crystal, space group, theory, result
AgCoF3 (silver cobalt fluoride), P21/m, r2SCAN+U, max. atomic moment 2.62 μB; saturation magnetization 0.00 T; magnetic energy difference ΔE = E_other − EFM (lowest-energy other order) -8 meV per magnetic atom
Cr3Si (chromium silicide), Pm-3n, DFT-r2SCAN, max. atomic moment 1.01 μB; saturation magnetization 0.00 T; magnitude of the spin polarization at the Fermi level 0.0 %; magnetic energy difference ΔE = E_other − EFM (lowest-energy other order) -8 meV per magnetic atom